DFT results

Ba2LuO3Br [P4/nmm] / HSE06 / electron effective mass 0.60 m_e
SrNb2O6 [C2/m] / MGGAC / electron effective mass 1.18 m_e
Sr2CdO3 [Immm] / r2SCAN / electron effective mass 0.34 m_e
SrPb2Te3 [P-3m1] / AM05 / electron effective mass 0.18 m_e
Ga5N2P2As [Imm2] / EV93 / electron effective mass 0.12 m_e
InGaAl2Sb4 [P3m1] / r2SCAN (remark: doubtful: the gap is so narrow that the bands may be inverted) / electron effective mass 0.06 m_e
Na2GeCl4 [Cmmm] / LDA / electron effective mass 0.62 m_e
RbLiH2I4 [I222] / PBEsol / electron effective mass 0.34 m_e
Fr2Rb2Ag4Te3Se [Cm] / r2SCAN / electron effective mass 0.10 m_e
Cs4Pt2S2TeSe [Cm] / PBEsol (remark: doubtful) / electron effective mass 0.87 m_e
Ba3Ca3Sr2Ta4O18 [P-6] / r2SCAN+D3(BJ) / electron effective mass 2.33 m_e
Sr2ZrTiN4 [P4mm] / r2SCAN+SOC (remark: doubtful) / electron effective mass 0.35 m_e